Calculated properties

YNi5B2 (Immm), Zr substituting for Y, 1 in 4 by GGA-PBEsol → density of states N(E) averaged over approximately EF ± 0.4 eV 0.536 states/eV per atom
Sc4GaC2Bi (P-6m2, #187) by HSE12s → density of states N(E) averaged over approximately EF ± 0.4 eV 0.243 states/eV per atom
LaOsGe3 (I4mm), Sn substituting for Ge (6-fold site), 6.67% Sn by GGA-PBEsol → density of states N(E) averaged over approximately EF ± 0.4 eV 0.375 states/eV per atom
VPd5As (P4/mmm) by MGGAC → density of states N(E) averaged over approximately EF ± 0.4 eV 0.425 states/eV per atom, spin polarization near the Fermi level 48.06 %, largest atomic spin magnetic moment 2.037 μB